First-principles data

Calculations on In8TeSeS2 (space group Cm) with MS-B86bl (remark: doubtful: it includes the strain energy of another functional's geometry) yield an energy of mixing from In4TeS and In4SeS in the C2/m structure of 2.287 meV/atom.